DFT results

Compound; Space group; System; Functional; Remark; Result
InGaZnO4; P2/m; Si on Ga's site next to a vacancy of In, Ga and Zn ordered in rows, charge -2, on the In site with 6 O at 2.15 to 2.21 Å; r²SCAN; -; "Q_O (Bader, single atom at r = 1.1 Å from the defect centre) -1.49 e; Q_O (Bader, single atom at r = 1.9 Å from the defect centre) -1.49 e; avg. Bader charge (2 O sites, 2.7 Å from defect center) -1.27 e; Q_In (Bader, single atom at r = 2.8 Å from the defect centre) 1.96 e; avg. Bader charge (2 O sites, 2.9 Å from defect center) -1.50 e; Q_O (Bader, single atom at r = 3.1 Å from the defect centre) -1.25 e"
an extra Ir atom in amorphous Al2O3; -; charge +1, Fermi level at mid-gap, mean over cells' lowest sites; r2SCAN+rVV10 on r2SCAN geometries; "not checked against measurements; a learned potential made the glass; the glass settled further in some cells"; "solution energy referenced to bulk Ir 4.02 eV; solution energy relative to an isolated Ir atom -3.56 eV"